DFT results

According to RPBE, Pt migration by the vacancy mechanism in rock-salt ZrN (Fm-3m) (path: the lowest for long-range travel, on Zr's site, paired with a vacancy of Zr) (remark: not checked against measurements) has a lowest principal value of the elastic dipole difference, saddle point minus orientation-averaged ground state (positive = expansive) of -1.7 eV, a middle eigenvalue of ΔP = P_saddle − ⟨P_ground state⟩, with ⟨ ⟩ the average over orientations (positive for lattice expansion) of 4.7 eV and a largest principal value of the saddle-point elastic dipole tensor relative to the orientationally averaged ground-state dipole tensor (positive for lattice expansion) of 15.1 eV.
At the r²SCAN level, N on O's site next to Si on Hf's site in HfSiO4 (I41/amd) (charge -1, atom: N with 2 Si at 1.67 to 1.71 Å and 1 Hf at 2.23 Å, part of the defect) shows a ground-state partial charge on nitrogen from Bader analysis of -2.09 e.